DFT results

| Crystal | System | Functional | Remark | Result |
|---|---|---|---|---|
| bare Al(111) | surface Al atom (bonded to 9 Al, and to O of the adsorbate; 0.2 Å above the adsorbate-free surface's top heavy atom; one of 3 alike) beside intact adsorbed O3, coverage 0.91 per nm² | RPBE ΔSCF on r2SCAN+rVV10 geometries | its lab check passed, but had no case like this; at best metastable, as a reacted form is lower | BE(Al 2p3/2) relative to the Fermi edge with single-line experimental calibration 72.83 eV; Al 2p3/2 BE shift from the substrate signal 0.19 eV |
| bare, unpassivated (0001) surface of the α polymorph of Al₂O₃ | surface Al atom (bonded to 6 O; 1.0 Å below the surface's top heavy atom; one of 7 alike) | HSE06 ΔSCF on r2SCAN+rVV10 geometries | its calibration, in a metal, may not carry over | Al 2p3/2 XPS binding energy on the vacuum scale with single-line experimental calibration 78.06 eV |